orthorhombic intermetallic Ti₆Nb₂VZn₃ [Cmmm, no. 65] by SevenNet-l3i5 (machine-learned potential) → bulk modulus B0 114 GPa
orthorhombic Hf₂PbSiO₈ [Cmm2, no. 35] by PBEsol → bulk modulus B0 212 GPa
monoclinic Ba₃SiSe₂S₂O [Cm, no. 8] by PBEsol → bulk modulus B0 38 GPa
cubic ZrV₃C₄ (zirconium vanadium carbide) [Pm3̄m, no. 221] by HSE06 → bulk modulus B0 298 GPa
monoclinic ordered LiMgIn₀.₅Ga₀.₅O₃ [C2, no. 5] by PBEsol → bulk modulus B0 139 GPa
Mg5PdZn [P4/mmm] by HISS → bulk modulus B0 50 GPa
orthorhombic intermetallic Ni₄CuAgAl₂ [Cmmm, no. 65] by HSE06 → bulk modulus B0 165 GPa
tetragonal ordered BeCd₀.₅Hg₀.₅S₂ [I4̄, no. 82] by PET-OMat-S+D3(BJ) (machine-learned potential) → bulk modulus B0 76 GPa
tetragonal Ti₂MoSi (titanium molybdenum silicide) [P4₂/mmc, no. 131] by PET-OMAD-S (machine-learned potential) → bulk modulus B0 165 GPa
monoclinic ordered KAl₀.₅In₀.₅O₂ [P2/m, no. 10] by SevenNet-0 (machine-learned potential) → bulk modulus B0 101 GPa
VGaRu2 [P4/mmm] by PBEsol → bulk modulus B0 259 GPa
cubic IrRhCuSi (iridium rhodium copper silicide) [F4̄3m, no. 216] by HSE06 → bulk modulus B0 270 GPa
CuGaZn [P4/nmm] by PBEsol → bulk modulus B0 94 GPa
AlLaPt [P4/nmm] by PBEsol → bulk modulus B0 83 GPa
tetragonal intermetallic WNiCu₂ [P4mm, no. 99] by PBEsol → bulk modulus B0 216 GPa
monoclinic ordered CdS₀.₇₅Te₀.₁₂₅Se₀.₁₂₅ [Pm, no. 6] by MACE-MPA-0 (machine-learned potential) → bulk modulus B0 46 GPa